Ru (P63/mmc), adsorbed atomic Br on the (0001) surface, unreconstructed, with the A step (close-packed, with a square microfacet), on the vicinal (01-19) surface with terraces 10.5 Å wide on average, between A and B steps in turn, one Br per 8.1 Å of step, with Br in the terrace's middle, in an hcp hollow, bonded to 3 Ru of the terrace / DFT (PBEsol) (remark: not checked against measurements) / energy relative to its best terrace site 0.08 eV
cubic ruthenium monoaluminide (Pm-3m, #221), atomic hydrogen adsorbed on the (110) surface, unreconstructed vicinal (5 4 -1) surface, steps along [1-11], 10.9 Å terraces, one H per 10.3 Å of step, H at the step bonded to 1 step-foot Ru and 1 step-edge Ru / DFT (PBEsol) (remark: not checked against measurements) / energy relative to its best terrace site 0.14 eV
Al (Fm-3m), adsorbed atomic N on the (111) surface, unreconstructed, with the B step (close-packed, with a triangular microfacet), on the vicinal (332) surface with terraces 13.1 Å wide, one N per 8.5 Å of step, with N at the step, bonded to 2 Al of the step's foot, 1 Al of the terrace and 1 Al of the step's edge / DFT (PBEsol) (remark: not checked against measurements) / energy relative to its best terrace site -0.15 eV
Co (Fm-3m), adsorbed atomic O on the (111) surface, unreconstructed, with the B step (close-packed, with a triangular microfacet), on the vicinal (332) surface with terraces 11.3 Å wide, one O per 7.3 Å of step, with O in the terrace's middle, in an fcc hollow, bonded to 3 Co of the terrace / DFT (PBEsol) (remark: not checked against measurements) / energy relative to its best terrace site 0.08 eV